Formula  System  Functional  Remark  Static dielectric constant ε0  measured
zinc blende CdTe  at 1 gigapascals  PBEsol  doubtful  11.9  CdTe (F-43m) at ambient pressure: static permittivity = 10.5 (single crystal, 293 K, chemically polished, infrared reflectivity)